Computed values

ring opening of adsorbed cyclo[C(C)CCHCHCHCH] to CCHCHCHCHCC* on Ru(10-15) by rev-vdW-DF2 -> C-C distance in the transition state (breaking bond) 2.04 Å, magnitude of the transition state's imaginary frequency (rigid slab) 366 cm-1, net Bader charge on the adsorbate in the transition state -1.25 e, zero-point correction to the forward barrier -0.06 eV
surface reaction CCHCH2CCCHCHC_ads → CHCCCH2CHC_ads + CHC_ads over Rh(211) by rev-vdW-DF2 -> C-C distance in the transition state (breaking bond) 1.96 Å, magnitude of the transition state's imaginary frequency (rigid slab) 558 cm-1, net Bader charge on the adsorbate in the transition state -1.17 e, zero-point correction to the forward barrier -0.08 eV
surface reaction CHCCCHO_ads → CCCHO_ads + CH_ads over Mo(110) by rev-vdW-DF2 -> C-C distance in the transition state (breaking bond) 1.97 Å, magnitude of the transition state's imaginary frequency (rigid slab) 367 cm-1, net Bader charge on the adsorbate in the transition state -2.40 e, zero-point correction to the forward barrier -0.05 eV